DFT results

According to PBEsol, Ti_4 cluster on 1L-WS2 (lowest-energy structure found, unreacted with the surface) (remark: the same calculation in r2SCAN+rVV10 missed its lab check; the intact adatom is only metastable; rests on an intact structure that is metastable against reacting with the surface) has an energy to remove one atom from the cluster as an isolated adatom of 1.15 eV.